DFT results

formula	case	theory	remark	result
amorphous HfO2 with 6.7 OH per nm²	reaction O-[C3H9Si]* + HfI4 → O-HfI3* + [C3H9Si]I at a full inhibitor layer of (dimethylamino)trimethylsilane (bound by SiMe3(NMe2) + H* → SiC3H9* + C2H7N; 2.5 per nm²), 1.19 nm² cell, gas at 10 Pa	transition-state theory on ωB97M-V//r2SCAN+rVV10	not checked against measurements; from a constrained structure, not a true saddle; one patch of a glass that a learned potential made; with estimated vibrations	Arrhenius activation energy of the surface reaction starting from the adsorbed state at 250 °C 0.95 eV; common logarithm of the forward reaction rate coefficient (per second, from the adsorbed state) at 250 °C 4.0; log10 of the reactive sticking coefficient at 250 °C -0.8
amorphous form of InGaZnO₄	O atom (bonded to 1 In and 3 Zn; 3.49 Å from the defect) at interstitial H (charge -1; as a hydroxyl; nearest metals Zn at 2.4 Å, Zn at 2.4 Å, Zn at 2.5 Å, In at 2.7 Å and Ga at 2.8 Å)	HSE06 on r2SCAN geometries	such values missed their lab check; a learned potential made the glass; metals trap two of the electrons, and in HSE06 such forms are almost never as stable as charge +1; includes a lasting rearrangement of the glass	¹⁷O quadrupolar coupling constant C_Q 2.19 MHz
low-cristobalite SiO₂ (101) facet carrying trimethylsilyloxy groups at 2.4/nm² and OH at 2.4/nm²	surface C atom (bonded to 3 H, and to O of the adsorbate; 0.2 Å below the adsorbate-free surface's top heavy atom) beside reacted O3 (turned into CH3O3 (with CH3 from the slab, on Si)), coverage 0.61 per nm²	r2SCAN+rVV10	one of several forms of this termination; other products may be lower	C–H bond length 1.09 angstrom; C–O bond length to the adsorbate 1.43 angstrom
dissociation of adsorbed C₂H₅ into adsorbed C₂H₄ and H on Ru(101̄5)	-	r2SCAN+rVV10//rev-vdW-DF2	not checked against measurements	reaction energy for separately adsorbed reactants and products -0.58 eV
H-covered Si(001)-2×1, strained by −1.5% in its plane	reaction BH3(g) + H* → BH2* + H2(g) (exchange with a surface group; the two bonds swap partners) at a surface Si atom, 2.29 nm² cell	rev-vdW-DF2//r2SCAN+rVV10	not checked against measurements	reactant adsorption energy (negative if bound) -0.81 eV; energy of reaction between isolated reactants and isolated products -0.10 eV; energy change from separated reactants to products still adsorbed on the surface -0.13 eV; E_des (product) 0.03 eV